DFT results

Crystal, Space group, System, Theory, HSE06 starting-point band gap for G0W0 [eV]
FeGa2O4, Imma, start: HSE06, DFT (HSE06), 1.13